RhPt5 (P4/mmm), Pd_Pt defect (site 3 of 3), substitution level 1/45 / r²SCAN / substitution energy 0.05 eV
SnGe5SeTe5 (P1), Ga_Ge defect (site 4 of 5), substitution level 1/10 / r²SCAN (remark: doubtful: it includes the strain energy of another functional's geometry) / substitution energy -0.25 eV